RPA@r2SCAN predicts that AlS$_{2}$Tl (I$\bar{4}$m2) has an E$_{form}$ of -1.1 eV/atom.

PBEsol gives N$_{6}$TiVZr$_{4}$ (P3m1) a compression modulus of 278 GPa.

PBEsol predicts that lead diselenide (I4/mcm) (-1.5% uniaxial strain along [100]) has an average volume per atom of 26 Å^3/atom.

HSE06 predicts that GaIn$_{4}$P$_{2}$Sb$_{3}$ (R3m) has an average volume per atom of 30 Å^3/atom.

LDA predicts that KO$_{3}$Zr (C2/m) has an average volume per atom of 14 Å^3/atom.

optPBE-vdW predicts that alpha-magnesium chloride (+5.4% shear strain between [1-100] and [11-20]) has a computed smallest direct gap of 5.436 eV. As measured, unstrained MgCl2 (R-3m) has a band gap of 9.2 eV.

WC predicts that Mg2ZnCd3Se3Te3 (Cm) has an average electron effective mass of 0.09 m_e.

PBEsol gives cubic perovskite BaRuO3 (Pm-3m) (remark: doubtful) a density of states within about 0.2 eV of the Fermi energy of 0.714 states/eV per atom and a largest local magnetic moment (spin contribution) of 0.745 Bohr magnetons.

r2SCAN gives SrCa4O5 (C2/m) (-1.6% biaxial strain in the (001) plane) a strain energy per atom of 5.679 meV per atom and an average of the two in-plane principal stresses (tension taken as positive) of -4.043 GPa.

MACE-MPA-0 (machine-learned potential) gives InGa2N2As (Imm2) (+1.5% biaxial strain in the (001) plane) (remark: doubtful: it relaxed to a cell whose proportions differ from the given one's by over 8%) a strain energy per atom of 1.745 meV per atom and an average of the two in-plane principal stresses (tension taken as positive) of 1.136 GPa.

PBEsol gives BaSr2CaSe3S (Pm) an average volume per atom of 29 Å^3/atom.

LDA predicts that PdPt$_{6}$Ti (P4/mmm) has an average volume per atom of 15 Å^3/atom.

HSEsol gives CNNbW (Pmn2$_{1}$) a computed band gap of 0.0 eV.

HSE06 predicts that Cd$_{2}$Cl$_{3}$I$_{3}$ (C2) (+2% biaxial strain in the (001) plane) has a computed band gap of 3.4 eV.

PBEsol gives SrPbF6 (R-3) (+6.75% shear strain between [1-100] and [11-20]) a strain energy per atom of 2.704 meV per atom.

PBEsol gives Mg$_{2}$O$_{3}$Zn (P$\bar{6}$m2) (-1% biaxial strain in the (0001) plane) a min. optical phonon freq. at Γ (imag. as negative) of 104.4 cm⁻¹, a lattice thermal conductivity (κ$_{xx}$ + κ$_{yy}$ + κ$_{zz}$)/3 at 300 K of 23.38 W/m-K, a basal-plane (⊥ c) lattice thermal conductivity at T = 300 K of 21.50 W/m-K, a c-axis component of the lattice thermal conductivity tensor at 300 K of 27.15 W/m-K and an average lattice thermal conductivity of the isotopically pure crystal at 300 K of 24.25 W/m-K.

r2SCAN+D3(BJ) predicts that zirconium monotelluride (P4/nmm) (-2.4% biaxial strain in the (001) plane) has a (001) out-of-plane strain of 1.849 %.

PBEsol gives GaSc$_{3}$Si$_{2}$ (Immm) an average volume per atom of 18 Å^3/atom.

r2SCAN predicts that Hf$_{2}$OSi (P6$_{3}$/mmc) (+0.5% biaxial strain in the (0001) plane) has a min. optical phonon freq. at Γ (imag. as negative) of 60.31 cm⁻¹.

PBEsol gives AuClI$_{2}$K$_{4}$ (P2/m) a VRH shear modulus G of 6.72 GPa, a VRH Young's modulus of 17.25 GPa, an isotropic Poisson ratio (VRH) of 0.284, a longitudinal wave speed c$_{L}$ in a polycrystal of 2.518 km s⁻¹ and an aggregate shear-wave velocity V$_{S}$ of 1.383 km s⁻¹.

rVV10 gives NbPt$_{3}$S$_{6}$Se$_{2}$ (P3m1) an E$_{form}$ of -0.6 eV/atom.

PET-OMat-S (machine-learned potential) predicts that BeCN$_{2}$ (I$\bar{4}$m2) (+2% uniaxial strain along [001]) (remark: without LO-TO splitting) has a highest Γ-point phonon frequency of 2114 cm⁻¹.

GAM gives Al$_{2}$Cd$_{3}$La (P6/mmm) a computed band gap of 0.0 eV.

PET-MAD-S 1.6 (machine-learned potential) gives Be$_{4}$HgS$_{5}$ (R3m) a compression modulus of 83 GPa.